Computed values

| Crystal | Space group | Theory | Lowest ω_opt(Γ) (< 0 if imaginary) [1/cm] |
|---|---|---|---|
| tetragonal TlInSe2 | No. 140 | LDA | 22.17 |